{"compound": "C₆PbSi₅", "space_group": "Pmm2, No. 25", "method": "GFN1-xTB (tight binding)", "harmonic average of the effective mass of holes over crystal directions [m_e]": 1.344, "shear modulus (VRH average) [GPa]": 120.5, "polycrystalline Young's modulus (Hill) [GPa]": 297.6, "ν_H": 0.234, "polycrystalline longitudinal sound velocity [km s⁻¹]": 8.488}
{"compound": "AsCaMg₂P", "space_group": "P3m1, No. 156", "method": "TASK", "harmonic average of the effective mass of holes over crystal directions [m_e]": 0.406}
{"compound": "TiSi4C5", "space_group": "R3m", "method": "r²SCAN", "harmonic average of the effective mass of holes over crystal directions [m_e]": 0.706}
{"compound": "Ge2Bi2STe4", "space_group": "R3m", "method": "mBEEF", "harmonic average of the effective mass of holes over crystal directions [m_e]": 1.244}
{"compound": "CsMgSe₃Y", "space_group": "Cmcm, No. 63", "method": "optB88-vdW", "harmonic average of the effective mass of holes over crystal directions [m_e]": 0.755}
{"compound": "Br₆MgNa₂Sn", "space_group": "R3, No. 146", "method": "r²SCAN", "harmonic average of the effective mass of holes over crystal directions [m_e]": 3.404}
{"compound": "aluminium niobate (AlNbO₄)", "space_group": "F4̄3m, No. 216", "method": "SCAN+rVV10", "remark": "doubtful", "harmonic average of the effective mass of holes over crystal directions [m_e]": 2.320}
{"compound": "Cl₆Cs₂MgSn", "space_group": "Fm3̄m, No. 225", "method": "r²SCAN", "harmonic average of the effective mass of holes over crystal directions [m_e]": 1.364}
{"compound": "HfK₂Li₂Se₄", "space_group": "C2/m, No. 12", "method": "r2SCAN+D3(BJ)-ATM", "remark": "doubtful", "harmonic average of the effective mass of holes over crystal directions [m_e]": 0.590}
{"compound": "BeMg3Te4", "space_group": "Cm", "method": "GGA-PBEsol", "harmonic average of the effective mass of holes over crystal directions [m_e]": 0.393, "shear modulus (VRH average) [GPa]": 15.03, "polycrystalline Young's modulus (Hill) [GPa]": 40.10, "highest zone-center phonon frequency of the computed cell [cm-1]": 437.3, "ν_H": 0.335, "polycrystalline longitudinal sound velocity [km s⁻¹]": 3.853}
{"compound": "NaLa2InTe4", "space_group": "P2/m", "method": "GGA-PBEsol", "remark": "doubtful: the gap is so narrow that the bands may be inverted", "harmonic average of the effective mass of holes over crystal directions [m_e]": 0.251}
{"compound": "N₄Nb₃O₄Ta", "space_group": "Cm, No. 8", "method": "AM05", "harmonic average of the effective mass of holes over crystal directions [m_e]": 1.715}
{"compound": "Al₄As₃P", "space_group": "I4̄2m, No. 121", "method": "GGA-PBEsol", "harmonic average of the effective mass of holes over crystal directions [m_e]": 0.259, "shear modulus (VRH average) [GPa]": 40.89, "polycrystalline Young's modulus (Hill) [GPa]": 104.0, "elastic modulus C11 [GPa]": 112.6, "elastic modulus C12 [GPa]": 57.34}
{"compound": "Pb₂SrTe₃", "space_group": "P3̄m1, No. 164", "method": "r²SCAN", "harmonic average of the effective mass of holes over crystal directions [m_e]": 0.266}
{"compound": "Cu₂MgS₂Se₂Ti", "space_group": "Fmm2, No. 42", "method": "LDA+U", "remark": "doubtful", "harmonic average of the effective mass of holes over crystal directions [m_e]": 1.008}
{"compound": "PbSnSSe", "space_group": "Cm", "method": "GGA-PBEsol", "harmonic average of the effective mass of holes over crystal directions [m_e]": 0.188, "shear modulus (VRH average) [GPa]": 18.53, "polycrystalline Young's modulus (Hill) [GPa]": 47.27, "ν_H": 0.275, "polycrystalline longitudinal sound velocity [km s⁻¹]": 2.903}